Simulation summary

Calculations on potassium platinum phosphide (K2PtP2) (Cmcm) with revM06 yield a computed smallest direct gap of 3.007 eV. With M08-HX, we obtain for sodium silver zirconium selenide (NaAg3ZrSe4) (P-43m) (under biaxial strain of +1% in the (111) plane) a computed band gap of 4.3 eV. Calculations on LaRhSi (P4/nmm) with optPBE-vdW yield a formation energy from the elements of -0.9 eV per atom. With rev-vdW-DF2, we obtain for 1T-HfS2 (P-3m1) (+2.4% [1-100]/[11-20] shear strain) a computed band gap of 0.9 eV. As measured, unstrained HfS2 (P-3m1) has a band gap of 2.0 eV (indirect). Calculations on Zr2PdAl3 (R-3m) (-1.5% uniaxial strain along [1-100]) with LDA yield a DOS within ~0.2 eV of E_F of 1.012 states/eV per atom. With r2SCAN+D3(BJ), we obtain for Hf2AsTe2 (C2/m) an a-axis length of 6.695 Å, a b lattice parameter of 3.871 Å, a lattice constant c of 10.16 Å, a ρ_calc of 8.880 g/cm³, a nearest-neighbor distance averaged over all atoms of 2.763 Å and an average distance from As to its 6 nearest neighbors of 2.692 Å. Calculations on Ru3Ir (P63/mmc) with PBEsol yield a DOS within ~0.2 eV of E_F of 0.850 states/eV per atom. Calculations on Cd2SnSiBi4 (I-4) with r2SCAN yield a DOS within ~0.4 eV of E_F of 0.103 states/eV per atom and a maximum zone-centre phonon frequency ω_max of the modelled cell of 287.1 cm-1. With HISS, we obtain for RuCu8 intermetallic (I4/mmm) a DOS within ~0.2 eV of E_F of 0.268 states/eV per atom. With PBEsol+DMFT, we obtain for magnesium cobalt nickel carbide (MgCoNi2C) (P4/mmm) a largest paramagnetic-state d-shell local moment at long times of 0.346 μB, a largest instantaneous d-shell moment m_inst of 1.425 μB and a m*/m_band of 1.472. Calculations on TaNbCo3Ag intermetallic (R3m) with vdW-DF2 yield a volume of 15 Å^3/atom. With r2SCAN0, we obtain for strontium gallium indium sulfide (SrGaInS4) (P4/nbm) a computed band gap of 4.4 eV. With HSE06, we obtain for magnesium manganese tin germanide (Mg4Mn4Sn3Ge) (I4mm) a DOS within ~0.4 eV of E_F of 0.269 states/eV per atom, a spin polarization near E_F of -16.55 % and a largest atomic spin magnetic moment of 4.351 μB. With PBEsol0, we obtain for francium lithium sulfide (FrLi3S2) (P-3m1) a computed band gap of 4.1 eV. Calculations on Mg2HfRh4In intermetallic (P4/mmm) with LAK yield a volume of 16 Å^3/atom. Calculations on MgAg2Al2 intermetallic (C2/m) (+3.6% biaxial (001) strain at constant perpendicular cell length) with EAM (force field) (remark: doubtful: it relaxed to a cell whose proportions differ from the given one's by over 8%) yield a minimum optical phonon frequency ω_min at the Γ point (imaginary modes negative) of 20.27 cm-1.